Calculated properties

monoclinic VCrMgLiO₄ [P2/m]; r2SCAN+U; crystal density: 4.45 g/cm3
tetragonal Fe₂YGe₂ [I4/mmm], element: Fe; r2SCAN; ⁵⁷Fe Δδ_IS (max − min over sites): 0.00 mm/s; ⁵⁷Fe Mössbauer quadrupole splitting ΔE_Q: 0.05 mm/s